Calculated properties

VCrI4 (P-1, no. 2) by r²SCAN+U+rVV10 → NN Cr–I separation 2.76 Å, NN V–I separation 2.85 Å
ZnCa3Sr (Cm, no. 8) by r2SCAN → NN Ca–Zn separation 3.05 Å, NN Sr–Zn separation 3.29 Å